Calculated properties

Crystal	Space group	Method	Remark	Result
Sc₄Pt₃	R3̄m	r2SCAN	-	incompressibility 122 GPa
Ca₃AgIn₁₂	P4/mmm	r2SCAN	-	imaginary dielectric function ε_2 (interband only) at 0.5 eV 102; imaginary dielectric function ε_2 (interband only) at 0.75 eV 95; imaginary dielectric function ε_2 (interband only) at 1 eV 70; imaginary dielectric function ε_2 (interband only) at 1.25 eV 48; imaginary dielectric function ε_2 (interband only) at 1.5 eV 32; imaginary dielectric function ε_2 (interband only) at 2 eV 16
Cs₂MnNp₂S₆	C2/m	r2SCAN+rVV10	-	E_above_hull 21 meV per atom; cohesive energy 4.67 eV per atom; mass per unit volume 4.99 g/cm3; formation energy E_f calculated with spin–orbit coupling (SOC) -1.641 eV per atom
ScRh₂Ge	P4/mmm	r2SCAN	-	number of electrons in occupied 4p states per Ge atom 2.8; germanium 4p band centre (filled states only, Fermi level at zero) -4.44 eV
Y₂Ge₃	P4/mbm	r2SCAN	-	minimum Ge–Ge interatomic distance 2.51 angstrom; nearest-neighbour Y–Ge distance 2.91 angstrom
U₃Ga₅	Cmcm	r2SCAN	-	unsigned on-site spin magnetic moment (U, w/ SOC) 2.26 Bohr magnetons
Ni₆InAs	P4/mmm	r2SCAN	-	modulus of rigidity (G) 74.2 GPa; modulus of elasticity 197 GPa; negative ratio of transverse to axial strain 0.33; mass per unit volume 9.49 g/cm3; K 191 GPa; universal elastic anisotropy (A_U) 0.56
TlSb5S8	Pc	r2SCAN+rVV10	-	energy spacing of the two uppermost valence bands 0.00 eV
Rb₂PdI₂Cl₂	Pmm2	r2SCAN+rVV10	-	electric field gradient V_zz at I 63.1 ×10²¹ V/m²; asymmetry parameter of the electric field gradient at I 0.07; I quadrupolar coupling magnitude 1049 MHz; maximum iodine nuclear quadrupole resonance (NQR) frequency 314 MHz; electric field gradient V_zz at Cl 14.5 ×10²¹ V/m²; asymmetry parameter of the electric field gradient at Cl 0.20
CuZn₂WO₆	P1	r2SCAN	-	elastic modulus c24 5.4 GPa; elastic modulus c25 31.5 GPa; elastic modulus c26 -12.7 GPa; elastic modulus c34 7.6 GPa; elastic modulus c35 22.4 GPa; elastic modulus c36 2.7 GPa
tetragonal barium molybdate(VI)	-	r2SCAN shifted to the HSE06 gap	-	n(E ⊥ c) at 589 nm 1.99; refractive index for 589 nm light polarised parallel to the c-axis 1.96
Y₄GeTe₃	I4/mmm	r2SCAN+rVV10	-	nearest-neighbour Y–Ge distance 2.83 angstrom; nearest-neighbour Y–Te distance 3.03 angstrom
PbYAgF₆	P3̄1c	r2SCAN	-	ab-plane hole mass 8.6 m_0; hole eff. mass (c direction) 7.2 m_0
Ho2Fe2Si2C	C2/m	r2SCAN	4f moments left out	logarithmic derivative of the magnetic moment with respect to volume 4.21; K 109 GPa
C₁₃H₁₄O₄	P1̄	r2SCAN+rVV10	-	effective mass m_n* for electrons 3° away from the c axis 26 m_0
SrPdIO6	C2	r2SCAN	-	maximum sphere-projected spin moment 0.55 Bohr magnetons